* InB5O8(OH)2 (C2): DFT-r2SCAN (remark: signs depend on the cell's orientation) piezoelectric stress coefficient (e34) -0.03 C/m², piezoelectric stress coefficient (e36) -0.15 C/m²
* B₂K₃Nb₃O₁₂ (#157): DFT-r2SCAN (remark: signs depend on the cell's orientation) piezoelectric stress coefficient (e11) -0.30 C/m², piezoelectric stress coefficient (e15) -0.20 C/m², piezoelectric stress coefficient (e31) 0.25 C/m², piezoelectric stress coefficient (e33) -4.37 C/m²
* Ag₂GeS₄Sr (#23): DFT-r2SCAN (remark: signs depend on the cell's orientation) piezoelectric stress coefficient (e14) -0.17 C/m², piezoelectric stress coefficient (e25) -0.02 C/m², piezoelectric stress coefficient (e36) -0.10 C/m²
* CoTiV4O12 (C2): r2SCAN+U and HSE06 (remark: signs depend on the cell's orientation) piezoelectric stress coefficient (e34) 0.17 C/m², piezoelectric stress coefficient (e36) 0.17 C/m²
* P₂RhSi₃ (#1): DFT-r2SCAN (remark: signs depend on the cell's orientation) piezoelectric stress coefficient (e21) 0.12 C/m², piezoelectric stress coefficient (e22) -0.11 C/m², piezoelectric stress coefficient (e23) 0.02 C/m², piezoelectric stress coefficient (e24) 0.05 C/m², piezoelectric stress coefficient (e25) -0.03 C/m², piezoelectric stress coefficient (e26) 0.02 C/m²
* GaP3O9 (Cc): DFT-r2SCAN (remark: signs depend on the cell's orientation) piezoelectric stress coefficient (e31) 0.02 C/m², piezoelectric stress coefficient (e32) -0.06 C/m², piezoelectric stress coefficient (e33) 0.10 C/m², piezoelectric stress coefficient (e35) 0.08 C/m²
* BiCaO₃ (#146): DFT-r2SCAN (remark: signs depend on the cell's orientation) piezoelectric stress coefficient (e11) -0.66 C/m², piezoelectric stress coefficient (e14) -0.15 C/m², piezoelectric stress coefficient (e15) 0.42 C/m², piezoelectric stress coefficient (e22) -0.26 C/m², piezoelectric stress coefficient (e31) 1.01 C/m², piezoelectric stress coefficient (e33) 0.80 C/m²
* AlGaO₃ (#155): DFT-r2SCAN (remark: signs depend on the cell's orientation) piezoelectric stress coefficient (e11) -0.26 C/m², piezoelectric stress coefficient (e14) 0.00 C/m²
* C₅H₁₂CdCl₃N (#9): r2SCAN+rVV10 and r2SCAN (remark: signs depend on the cell's orientation) piezoelectric stress coefficient (e31) -0.02 C/m², piezoelectric stress coefficient (e32) 0.01 C/m², piezoelectric stress coefficient (e33) -0.13 C/m², piezoelectric stress coefficient (e35) -0.04 C/m²
* GeNiO₆Ta (#102): r2SCAN+U and HSE06 (remark: signs depend on the cell's orientation) piezoelectric stress coefficient (e15) 0.49 C/m², piezoelectric stress coefficient (e31) 0.19 C/m², piezoelectric stress coefficient (e33) 0.13 C/m²
* Bi₄STe₅ (#8): r2SCAN+rVV10 and r2SCAN (remark: signs depend on the cell's orientation) piezoelectric stress coefficient (e31) -0.09 C/m², piezoelectric stress coefficient (e32) 0.25 C/m², piezoelectric stress coefficient (e33) -0.15 C/m², piezoelectric stress coefficient (e35) -0.17 C/m²
* Cu2ZnIn2S5 (Cm): DFT-r2SCAN (remark: signs depend on the cell's orientation) piezoelectric stress coefficient (e11) -0.16 C/m², piezoelectric stress coefficient (e12) 0.05 C/m², piezoelectric stress coefficient (e13) 0.13 C/m², piezoelectric stress coefficient (e15) 0.20 C/m², piezoelectric stress coefficient (e24) -0.27 C/m², piezoelectric stress coefficient (e26) 0.08 C/m²
* As₆O₁₁Sr₂ (#1): DFT-r2SCAN (remark: signs depend on the cell's orientation) piezoelectric stress coefficient (e11) -0.20 C/m², piezoelectric stress coefficient (e12) -0.11 C/m², piezoelectric stress coefficient (e13) -0.21 C/m², piezoelectric stress coefficient (e14) -0.04 C/m², piezoelectric stress coefficient (e15) -0.01 C/m², piezoelectric stress coefficient (e16) 0.12 C/m²
* Ag₃AuS₂ (#155): DFT-r2SCAN (remark: signs depend on the cell's orientation) piezoelectric stress coefficient (e11) 0.10 C/m², piezoelectric stress coefficient (e14) 0.08 C/m²
* MgHgS2 (Pna21): DFT-r2SCAN (remark: signs depend on the cell's orientation) piezoelectric stress coefficient (e15) -0.29 C/m², piezoelectric stress coefficient (e24) -0.26 C/m², piezoelectric stress coefficient (e31) -0.32 C/m², piezoelectric stress coefficient (e32) -0.31 C/m², piezoelectric stress coefficient (e33) 0.50 C/m²
* HgSe₂Zn (#8): r2SCAN+rVV10 and r2SCAN (remark: signs depend on the cell's orientation) piezoelectric stress coefficient (e31) 0.05 C/m², piezoelectric stress coefficient (e32) -0.22 C/m², piezoelectric stress coefficient (e33) 0.12 C/m², piezoelectric stress coefficient (e35) -0.19 C/m²
* La3YV4O16 (C222): DFT-r2SCAN (remark: signs depend on the cell's orientation) piezoelectric stress coefficient (e14) -0.06 C/m², piezoelectric stress coefficient (e25) 0.04 C/m², piezoelectric stress coefficient (e36) 0.04 C/m²
* BaLaMnNbO₆ (#1): r2SCAN+U and HSE06 (remark: signs depend on the cell's orientation) piezoelectric stress coefficient (e31) -0.06 C/m², piezoelectric stress coefficient (e32) -0.39 C/m², piezoelectric stress coefficient (e33) -1.24 C/m², piezoelectric stress coefficient (e34) 0.48 C/m², piezoelectric stress coefficient (e35) -0.04 C/m², piezoelectric stress coefficient (e36) 0.09 C/m²
* AsSSe (#4): r2SCAN+rVV10 and r2SCAN (remark: signs depend on the cell's orientation) piezoelectric stress coefficient (e34) 0.03 C/m², piezoelectric stress coefficient (e36) -0.06 C/m²
* CoCr₂SSe₃ (#8): r2SCAN and HSE06 (remark: signs depend on the cell's orientation) piezoelectric stress coefficient (e31) 0.03 C/m², piezoelectric stress coefficient (e32) 0.01 C/m², piezoelectric stress coefficient (e33) 0.03 C/m², piezoelectric stress coefficient (e35) 0.06 C/m²
* BiGeF5 (P1): DFT-r2SCAN (remark: signs depend on the cell's orientation) piezoelectric stress coefficient (e11) -0.94 C/m², piezoelectric stress coefficient (e12) -0.87 C/m², piezoelectric stress coefficient (e13) -0.30 C/m², piezoelectric stress coefficient (e14) -0.09 C/m², piezoelectric stress coefficient (e15) 0.10 C/m², piezoelectric stress coefficient (e16) -0.01 C/m²
* MgCdTe2 (Cm): r2SCAN+rVV10 and r2SCAN (remark: signs depend on the cell's orientation) piezoelectric stress coefficient (e31) -0.06 C/m², piezoelectric stress coefficient (e32) 0.12 C/m², piezoelectric stress coefficient (e33) -0.07 C/m², piezoelectric stress coefficient (e35) 0.08 C/m²
* CaFNSr (#160): DFT-r2SCAN (remark: signs depend on the cell's orientation) piezoelectric stress coefficient (e15) -0.54 C/m², piezoelectric stress coefficient (e22) 0.35 C/m², piezoelectric stress coefficient (e31) -0.43 C/m², piezoelectric stress coefficient (e33) -0.06 C/m²
* AlCuP₂Se₆ (#146): r2SCAN+rVV10 and r2SCAN (remark: signs depend on the cell's orientation) piezoelectric stress coefficient (e11) 0.10 C/m², piezoelectric stress coefficient (e14) -0.04 C/m², piezoelectric stress coefficient (e15) 0.03 C/m², piezoelectric stress coefficient (e22) 0.00 C/m², piezoelectric stress coefficient (e31) -0.07 C/m², piezoelectric stress coefficient (e33) 0.06 C/m²